DFT results

Formula, Space group, Method, Result, measured
Mg₄SSe₂Te, P4̄m2, DFT (r2SCAN), elastic constant C13 42.66 GPa; elastic constant C33 56.99 GPa; elastic constant C44 24.29 GPa; Poisson's ratio (Hill average) 0.344; longitudinal speed of sound in a polycrystal 4.734 km/s; transverse speed of sound in a polycrystal 2.310 km/s, -
TaWCSe₂, P3m1, rev-vdW-DF2, lowest optical phonon at the zone centre (negative if imaginary) 103.5 cm⁻¹, -
AlGa₄As₅, R3m, DD-PBE0+SOC, calculated band gap 1.04 eV, "Al0.2Ga0.8As (alloy, F-43m): band gap 1.76 eV (film, low temperature, -400 mV bias, photocurrent onset)"
BaCuSiGe₂, I4mm, LAK, density of states within about 0.2 eV of the Fermi level 0.176 states/eV per atom, -